## amorphous InGaZnO4 generated with a cooling rate of 3 K/ps, O atom (of a hydroxyl; neighbours Zn at 1.99 Å (which has 4 O), Zn at 2.07 Å (4 O), Zn at 2.08 Å (5 O); H at 0.988 Å; 0.99 Å from the defect) at interstitial H (charge -1; as a hydroxyl; nearest metals Zn at 2.3 Å, Zn at 2.6 Å, Zn at 2.6 Å, In at 2.7 Å and Zn at 2.9 Å)
LAK on r2SCAN geometries results
remark: such values missed their lab check; a learned potential made the glass; metals trap two of the electrons, and in HSE06 such forms are almost never as stable as charge +1; includes a lasting rearrangement of the glass
¹⁷O NMR quadrupolar coupling parameter C_Q: -5.15 MHz
asymmetry parameter of the nuclear quadrupole interaction: 0.76